* the gas-phase dissociative electron attachment e⁻ + AlH(SH) → AlH⁻ + SH: PBE0-D3(BJ)//ωB97X-D3(BJ) (remark: not checked against measurements) thermochemical threshold at 0 K 2.44 eV
* InCl + Br⁺ + 2e⁻ channel in the electron ionization of gas-phase InClBr: r2SCAN-D4//ωB97X-D3(BJ) (remark: not checked against measurements) thermochemical threshold at 0 K 13.42 eV
* the gas-phase dissociative electron attachment e⁻ + SiF2(OH)2 → SiF2(OH)⁻ + OH: CCSD(T)//ωB97X-D3(BJ) (remark: not checked against measurements) thermochemical threshold at 0 K 3.95 eV
* the gas-phase dissociative electron attachment e⁻ + InCl2(PH3) → InCl(PH3) + Cl⁻: B2GP-PLYP-D3(BJ)//ωB97X-D3(BJ) (remark: not checked against measurements) thermochemical threshold at 0 K -1.49 eV
* dissociative ionization of gaseous HfI by electron impact to form Hf⁺ + I + 2 e⁻: B2GP-PLYP-D3(BJ)//ωB97X-D3(BJ) (remark: not checked against measurements; includes a large, rough spin-orbit shift; spin-contaminated; an atom's spin-orbit lowering may be too small) thermochemical threshold at 0 K 10.06 eV
* gas-phase dissociative electron attachment e⁻ + W(SiMe3)F5 → WF5 + SiMe3⁻: B2GP-PLYP-D3(BJ)//ωB97X-D3(BJ) (remark: not checked against measurements) thermochemical threshold at 0 K 1.29 eV
* gas-phase EI fragmentation pathway Co(CO)(NO) + e⁻ → [Co(CO)]⁺ + NO + 2e⁻: r2SCAN-D4//ωB97X-D3(BJ) (remark: not checked against measurements) thermochemical threshold at 0 K 9.88 eV
* gas-phase dissociative electron attachment e⁻ + InMe2(hfac) → InMe2 + hfac⁻, hfac: hexafluoroacetylacetonato: B2GP-PLYP-D3(BJ)//ωB97X-D3(BJ) (remark: not checked against measurements) thermochemical threshold at 0 K 0.47 eV
* CuF⁺ + OH⁻ channel in the electron-impact ion-pair dissociation of gas-phase CuF(OH): B2GP-PLYP-D3(BJ)//ωB97X-D3(BJ) (remark: not checked against measurements) thermochemical threshold at 0 K 11.42 eV
* gas-phase ion-pair dissociation e⁻ + BHF → BH⁺ + F⁻ + e⁻: B2GP-PLYP-D3(BJ)//ωB97X-D3(BJ) (remark: not checked against measurements) thermochemical threshold at 0 K 12.59 eV
* the gas-phase dissociative electron attachment e⁻ + SnEt2Cl → SnEtCl + C2H5⁻: ωB97M-V//ωB97X-D3(BJ) (remark: not checked against measurements) thermochemical threshold at 0 K 1.49 eV
* gas-phase ion-pair formation e⁻ + BCl3(NCMe) → BCl2(NCMe)⁺ + Cl⁻ + e⁻, NCMe: acetonitrile: PBE0-D3(BJ)//ωB97X-D3(BJ) (remark: not checked against measurements) thermochemical threshold at 0 K 6.46 eV
* IrFCl + F⁻ channel of DEA to gaseous IrF2Cl: r2SCAN-D4//ωB97X-D3(BJ) (remark: not checked against measurements) thermochemical threshold at 0 K 0.26 eV
* dissociative electron attachment to gas-phase Pb(OH)2 forming OH⁻ and Pb(OH): CCSD(T)//ωB97X-D3(BJ) (remark: not checked against measurements) thermochemical threshold at 0 K 1.67 eV
* the gas-phase dissociative electron attachment e⁻ + IrCp(CO)(NMe3) → IrCp(CO)⁻ + NMe3: PBE0-D3(BJ)//ωB97X-D3(BJ) (remark: not checked against measurements) thermochemical threshold at 0 K 0.11 eV
* CFCl2 + Br⁻ channel of DEA to gaseous CFCl2Br: r2SCAN-D4//ωB97X-D3(BJ) (remark: not checked against measurements) thermochemical threshold at 0 K -0.94 eV
* the gas-phase ion-pair formation e⁻ + ScCl2(NCO) → ScCl(NCO)⁺ + Cl⁻ + e⁻: PBE0-D3(BJ)//ωB97X-D3(BJ) (remark: not checked against measurements) thermochemical threshold at 0 K 8.52 eV
* gas-phase ion-pair formation e⁻ + SiPhF2 → SiF2⁻ + Ph⁺ + e⁻: PBE0-D3(BJ)//ωB97X-D3(BJ) (remark: not checked against measurements) thermochemical threshold at 0 K 10.11 eV
* gas-phase dissociative ionization e⁻ + ZnEt2(PMe3) → ZnEt(PMe3)⁺ + C2H5 + 2 e⁻: PBE0-D3(BJ)//ωB97X-D3(BJ) (remark: not checked against measurements) thermochemical threshold at 0 K 7.08 eV
* gas-phase dissociative electron attachment e⁻ + Rh(Me-amd)(CO) → Rh(CO) + Me-amd⁻, Me-amd: N,N'-dimethylacetamidinato: B2GP-PLYP-D3(BJ)//ωB97X-D3(BJ) (remark: not checked against measurements) thermochemical threshold at 0 K 1.60 eV
* ReOF3 + F⁺ + 2e⁻ channel in the electron ionization of gas-phase ReOF4: r2SCAN-D4//ωB97X-D3(BJ) (remark: not checked against measurements) thermochemical threshold at 0 K 22.48 eV
* gas-phase ion-pair dissociation e⁻ + CH2SH → H2CS⁺ + H⁻ + e⁻, parent molecule: sulfanylmethyl radical: B2GP-PLYP-D3(BJ)//ωB97X-D3(BJ) (remark: not checked against measurements) thermochemical threshold at 0 K 10.55 eV
* gas-phase dissociative ionization e⁻ + GaMeI → GaI + CH3⁺ + 2 e⁻: CCSD(T)//ωB97X-D3(BJ) (remark: not checked against measurements) thermochemical threshold at 0 K 10.71 eV
* the gas-phase dissociative ionization e⁻ + MoO(OMe)2 → MoO(OMe) + OCH3⁺ (rearranged) + 2 e⁻: ωB97M-V//ωB97X-D3(BJ) (remark: not checked against measurements; a ground state's spin is unsure) thermochemical threshold at 0 K 11.06 eV